Task: estimate the HSE06 with r²SCAN's spin-orbit shift result for a CdPSe$_{3}$/In2Se3-tet heterobilayer.
Answer: calculated band gap of the bottom layer 1.50 eV and calculated band gap of the top layer 2.37 eV

Task: estimate the HSE06 with r²SCAN's spin-orbit shift result for a MoS$_{2}$/PtS$_{2}$ heterobilayer.
Answer: calculated band gap of the bottom layer 2.62 eV and calculated band gap of the top layer 2.07 eV

Task: estimate the HSE06 with r²SCAN's spin-orbit shift result for SnSe2 on PtTeS.
Answer: calculated band gap of the bottom layer 1.23 eV and calculated band gap of the top layer 1.45 eV

Task: estimate the HSE06 with r²SCAN's spin-orbit shift result for MgCl2 on Cu2WS4.
Answer: calculated band gap of the bottom layer 2.48 eV and calculated band gap of the top layer 7.44 eV

Q: What does HSE06 with r²SCAN's spin-orbit shift give for a Sb$_{2}$Te$_{3}$/SnSe$_{2}$ heterobilayer (remark: unreliable, as it has next to no gap)?
A: The calculated band gap of the bottom layer is 1.45 eV and the calculated band gap of the top layer is 0.718 eV.

Q: What does HSE06 with r²SCAN's spin-orbit shift give for a Sb$_{2}$Te$_{3}$/GaTe heterobilayer?
A: The calculated band gap of the bottom layer is 2.11 eV and the calculated band gap of the top layer is 0.718 eV.

Q: What does HSE06 with r²SCAN's spin-orbit shift give for BiOCl on WSe2?
A: The calculated band gap of the bottom layer is 1.72 eV and the calculated band gap of the top layer is 3.51 eV.

Task: estimate the HSE06 with r²SCAN's spin-orbit shift result for a ZrS$_{3}$/ZrNCl heterobilayer.
Answer: calculated band gap of the bottom layer 2.88 eV and calculated band gap of the top layer 2.01 eV